Calculations on layered hexagonal (held flat) GaN with Er on 25% of the cation sites (stress-free, one quasi-random Ga36Er12N48 cell) with LDA (remark: the same calculation in HSE06 missed its lab check; 4f levels left out) yield a calculated band gap E_g (counting any defect levels) of 1.3 eV.
With LAK on r2SCAN geometries, we obtain for a Ga atom (bonded to 4 O; 3.02 Å from the defect) at an O vacancy holding one H (charge -1; as H on metal; the missing O was bonded to 1 In, 1 Ga and 1 Zn; nearest metals Zn at 1.9 Å, In at 2.2 Å, Ga at 2.4 Å, Ga at 3.0 Å and Ga at 3.4 Å) in amorphous InGaZnO_x (In/Ga/Zn molar ratio 2/1/1) (remark: such values missed their lab check; a learned potential made the glass; metals trap two of the electrons, and in HSE06 such forms are almost never as stable as charge +1; includes a lasting rearrangement of the glass) a ⁷¹Ga NMR quadrupolar coupling parameter C_Q of 24.6 MHz.
Calculations on dissociation of adsorbed CHC into C2* and H* on Si-terminated CoSi2(111) with optB88-vdW//rev-vdW-DF2 (remark: not checked against measurements) yield a reaction energy with each species adsorbed separately of 0.48 eV.
Calculations on the reaction Si-O + NH3 → Si-NH2 + H-O of one molecule with one Si-O bond in amorphous SiOCN with 11% H (modelled as Si40O40N18C10H14) (at one 1.63 Å bond picked as typical, with the attacked Si bonded to 1 O, 2 N and 1 C, and the leaving O to 2 Si at an angle of 114° to the bond) with transition-state theory on r2SCAN+rVV10 (remark: not checked against measurements; the glass is a bond-switching model; no tunnelling or back reaction) yield a log₁₀(k_0/s⁻¹) at 900 °C, with the zero-point term absorbed into the prefactor k_0 of 11.9.